Simulation summary

| crystal | space group | functional | bulk modulus [GPa] |
|---|---|---|---|
| Ga$_6$N$_5$P | P31m | DFT-PBEsol | 161 |
| AuInPd$_2$ | P4/mmm | DFT-HSE06 | 143 |